Simulation summary

WC predicts that ordered Mg0.5Cd0.25Hg0.25Te (No. 156) (+1% biaxial strain in the (0001) plane) has a computed band gap of 0.60 eV. HSE gives ScMo5 (No. 12) (-1.5% biaxial strain in the (001) plane) a computed band gap of 0.00 eV. HSE predicts that Sc2RuCo (No. 225) has a computed band gap of 0.00 eV. MGGAC gives Ga6Se5S (No. 156) (+1.6% uniaxial strain along [1-100]) a computed band gap of 1.87 eV. rVV10 gives InGaTe5 (No. 36) a computed band gap of 0.50 eV. HSEsol gives Au2SbAsS4 (No. 1) (-2% biaxial strain in the (010) plane) a computed band gap of 1.63 eV. GGA-PBEsol predicts that thortveitite-type In2Ge2O7 has a computed band gap of 1.99 eV. In experiments on it, the band gap is 4.43 eV. HSE12s gives LaMo2Ga2C (No. 123) a computed band gap of 0.00 eV. HSE predicts that RhZn2Ga (P4/mmm) has a computed band gap of 0.00 eV. BEEF-vdW gives Ca3MgAg2 (No. 123) a computed band gap of 0.00 eV. r²SCAN predicts that V5MoNi2 (No. 115) has a computed band gap of 0.00 eV. DD-RSH-CAM gives CaO2 (No. 15) (+3% uniaxial strain along [010]) a computed band gap of 7.93 eV. HSE predicts that BaCuSn3 (No. 107) (+1% biaxial strain in the (100) plane, other dimensions held) has a computed band gap of 0.00 eV. HSE predicts that Sc6Bi2SbS3 (No. 12) (+0.8% uniaxial strain along [010]) has a computed band gap of 0.00 eV. HSE gives Ni2AgIn3 (No. 65) a computed band gap of 0.00 eV. GGA-PBEsol predicts that γ-CsPbI3 (Pnma) (-1.6% uniaxial strain along [100]) has a computed band gap of 2.36 eV.